formula, system, method, remark, result
an O vacancy holding one H in amorphous InGaZnO4 of low density (5.53 g/cm³), mean over sites, r²SCAN, a learned potential made the glass; not checked against measurements, "reaction energy per H atom for vacancy filling by H₂ gas (negative if favourable), vacancy charge 0 empty and +1 filled, E_F at the conduction band minimum -0.44 eV; reaction energy per H atom for vacancy filling by H₂ gas (negative if favourable), vacancy charge +2 empty and +1 filled, E_F at the conduction band minimum -0.43 eV"
an O vacancy holding two H in amorphous In-Ga-Zn oxide (In:Ga:Zn = 4:2:3), mean over sites, HSE06 (relaxed in HSE06), a learned potential made the glass; not checked against measurements, "reaction energy per H atom for vacancy filling by H₂ gas (negative if favourable), vacancy charge 0 empty and 0 filled, E_F at the conduction band minimum 0.25 eV; reaction energy per H atom for vacancy filling by H₂ gas (negative if favourable), vacancy charge +2 empty and 0 filled, E_F at the conduction band minimum 0.33 eV"
V_O containing one H in amorphous In_1Ga_1Zn_2O_x, "per-site values, averaged", r²SCAN, a learned potential made the glass; not checked against measurements, "reaction energy per H atom for vacancy filling by H₂ gas (negative if favourable), vacancy charge 0 empty and +1 filled, E_F at the conduction band minimum -0.45 eV; reaction energy per H atom for vacancy filling by H₂ gas (negative if favourable), vacancy charge +2 empty and +1 filled, E_F at the conduction band minimum -0.37 eV"
O vacancy occupied by two H in amorphous Ga-Zn oxide with Ga:Zn = 2:1, "per-site values, averaged", DD-PBE0, a learned potential made the glass; not checked against measurements, "reaction energy per H atom for vacancy filling by H₂ gas (negative if favourable), vacancy charge 0 empty and 0 filled, E_F at the conduction band minimum 0.05 eV; reaction energy per H atom for vacancy filling by H₂ gas (negative if favourable), vacancy charge +2 empty and 0 filled, E_F at the conduction band minimum -1.00 eV"
V_O containing one H in amorphous In_1Ga_4Zn_1O_x, "per-site values, averaged", HSE, a learned potential made the glass; not checked against measurements, "reaction energy per H atom for vacancy filling by H₂ gas (negative if favourable), vacancy charge 0 empty and +1 filled, E_F at the conduction band minimum -0.13 eV; reaction energy per H atom for vacancy filling by H₂ gas (negative if favourable), vacancy charge +2 empty and +1 filled, E_F at the conduction band minimum -0.84 eV"
"O vacancy with one H inside, in amorphous GaZnO (cation ratio Ga:Zn = 1:2)", averaged over 4 sites with Ga1Zn2 surroundings, HSE, a learned potential made the glass; not checked against measurements, "reaction energy per H atom for vacancy filling by H₂ gas (negative if favourable), vacancy charge 0 empty and +1 filled, E_F at the conduction band minimum 0.17 eV; reaction energy per H atom for vacancy filling by H₂ gas (negative if favourable), vacancy charge +2 empty and +1 filled, E_F at the conduction band minimum -1.22 eV"
an O vacancy holding two H in amorphous In-Zn oxide (In:Zn = 5:1), mean over sites, HSE, a learned potential made the glass; not checked against measurements, "reaction energy per H atom for vacancy filling by H₂ gas (negative if favourable), vacancy charge +2 empty and 0 filled, E_F at the conduction band minimum 0.68 eV; reaction energy per H atom for vacancy filling by H₂ gas (negative if favourable), vacancy charge 0 empty and 0 filled, E_F at the conduction band minimum 0.06 eV"
V_O containing one H in amorphous In_3Ga_1Zn_1O_x, "per-site values, averaged", HISS, a learned potential made the glass; not checked against measurements, "reaction energy per H atom for vacancy filling by H₂ gas (negative if favourable), vacancy charge 0 empty and +1 filled, E_F at the conduction band minimum -0.55 eV; reaction energy per H atom for vacancy filling by H₂ gas (negative if favourable), vacancy charge +2 empty and +1 filled, E_F at the conduction band minimum -0.55 eV"
"O vacancy with one H inside, in amorphous InZnO (cation ratio In:Zn = 1:2)", averaged over 6 sites with In2Zn2 surroundings, HSE, a learned potential made the glass; not checked against measurements, "reaction energy per H atom for vacancy filling by H₂ gas (negative if favourable), vacancy charge 0 empty and +1 filled, E_F at the conduction band minimum -0.57 eV"
an O vacancy holding one H in amorphous In-Ga-Zn oxide (In:Ga:Zn = 3:2:1), mean over sites, HISS, a learned potential made the glass; not checked against measurements, "reaction energy per H atom for vacancy filling by H₂ gas (negative if favourable), vacancy charge 0 empty and +1 filled, E_F at the conduction band minimum -0.31 eV; reaction energy per H atom for vacancy filling by H₂ gas (negative if favourable), vacancy charge +2 empty and +1 filled, E_F at the conduction band minimum -0.73 eV"
O vacancy occupied by two H in amorphous In-Ga-Zn oxide with In:Ga:Zn = 2:1:2, "per-site values, averaged", DD-PBE0, a learned potential made the glass; not checked against measurements, "reaction energy per H atom for vacancy filling by H₂ gas (negative if favourable), vacancy charge 0 empty and 0 filled, E_F at the conduction band minimum 0.15 eV; reaction energy per H atom for vacancy filling by H₂ gas (negative if favourable), vacancy charge +2 empty and 0 filled, E_F at the conduction band minimum -0.16 eV"
O vacancy occupied by two H in amorphous In-Ga-Zn oxide with In:Ga:Zn = 4:1:1, "per-site values, averaged", HSE06 (relaxed in HSE06), a learned potential made the glass; not checked against measurements, "reaction energy per H atom for vacancy filling by H₂ gas (negative if favourable), vacancy charge +2 empty and 0 filled, E_F at the conduction band minimum 0.59 eV"